Calculated properties

[PET-OMat-S+D3(BJ) (machine-learned potential)] As₂SSe₂ [C2/m, monoclinic], I_Se defect (3-fold site), 1 in 12: energy of substitution = 0.12 eV
[MS2] Al5As3Sb2 [Cm] (remark: doubtful): me* = 0.35 m₀
[LDA] In₇P₃As₄ [Imm2, orthorhombic], v_In× defect (site 4 of 4), 28-atom cell, from the pure elements (remark: doubtful: it includes the strain energy of another functional's geometry): formation energy E_f = 3.96 eV
[MS-B86bl] Ti₃VC₃N(112̄0) [R3m, rhombohedral], 4.5 Å film: electronic DOS in a window of about ±0.2 eV centered on the Fermi energy = 0.405 states/eV per atom